Computed values

formula  space group  functional  result  experiment
Ba2(O2)F2  C2/m  HSE06  calculated minimum direct band gap 5.03 eV  -
ScGaN2  Pmc2_1  HSE06  calculated minimum direct band gap 3.72 eV  -
Sr2CdAs2  Cmc2_1  HSE06  calculated minimum direct band gap 1.25 eV  -
W2MoSe4S2  P3m1  HSE06  calculated minimum direct band gap 1.13 eV  -
K2HgF4  I4/mmm  HSE06  calculated minimum direct band gap 5.27 eV  -
Bi2ScO4Br  P4/mmm  HSE06  calculated minimum direct band gap 2.93 eV  -
PbCdOCl2  P2_1/c  HSE06  calculated minimum direct band gap 4.36 eV  -
ScSeBr  P2_1/m  HSE06+D3  calculated minimum direct band gap 2.93 eV; volumetric mass density 4.45 g cm⁻³; signed distance to the hull of all other phases (positive above) 57 meV atom⁻¹  -
Li2CuBr2Cl  Cmc2_1  HSE06  calculated minimum direct band gap 3.45 eV  -
TiSnO4  Cmmm  HSE06  calculated minimum direct band gap 3.47 eV; volumetric mass density 5.72 g cm⁻³; signed distance to the hull of all other phases (positive above) 33 meV atom⁻¹  -
SnGeTe2  R3m  HSE06  calculated minimum direct band gap 0.92 eV  -
TaI5  Pnma  HSE06  calculated minimum direct band gap 1.66 eV  -
K2In2Al3F13  P-1  HSE06  calculated minimum direct band gap 3.23 eV  -
Sr2SnSe3  Imm2  HSE06  calculated minimum direct band gap 1.07 eV; calculated band gap with SOC 1.03 eV  -
geikielite (MgTiO3)  R-3  HSE06  calculated minimum direct band gap 5.30 eV  band gap 3.7 eV (geikielite)
ZnBe4S5  Cm  HSE06  calculated minimum direct band gap 4.21 eV; volumetric mass density 2.84 g cm⁻³; signed distance to the hull of all other phases (positive above) 22 meV atom⁻¹  -
AgAlP2S6  C2  HSE06  calculated minimum direct band gap 3.09 eV  -
pyrite FeS2  Pa-3  r²SCAN  calculated minimum direct band gap 0.98 eV  -
RbAuI3  C2/m  HSE06  calculated minimum direct band gap 0.94 eV  -
Sc5Al3O12  Ia-3d  HSE06  calculated minimum direct band gap 5.56 eV  -
NbI2Cl3  P2_1  r2SCAN+rVV10  calculated minimum direct band gap 1.81 eV  -
K2CuVO5  P2_1/m  HSE06  calculated minimum direct band gap 2.37 eV  -
LiLu2CuSe4  P2_1/m  HSE06  calculated minimum direct band gap 2.44 eV  -
RbAcO2  R-3m  HSE06  calculated minimum direct band gap 4.63 eV; volumetric mass density 6.70 g cm⁻³; signed distance to the hull of all other phases (positive above) -105 meV atom⁻¹  -